Simulation summary

According to DFT (r2SCAN), Fr₂LiScF₆ [Fm3̄m] has a conduction-band density-of-states effective mass of 33 m_0, an effective DOS Nc (T = 300 K) of 4.7e+21 per cm³, an E_CB2 − E_CB1 of 0.00 eV, an effective mass (holes) of 4.2 m_0, a hole DOS effective mass of 21 m_0 and a VB effective density of states at room temperature of 2.4e+21 per cm³.
At the DFT (r2SCAN) level, NpOF [Pmmn] shows a conduction-band density-of-states effective mass of 6.9 m_0, an effective DOS Nc (T = 300 K) of 4.5e+20 per cm³, an energy distance to the next-lowest conduction band with the same spin orientation of 0.19 eV, an effective mass (holes) of 23 m_0, a hole DOS effective mass of 24 m_0 and a VB effective density of states at room temperature of 3e+21 per cm³.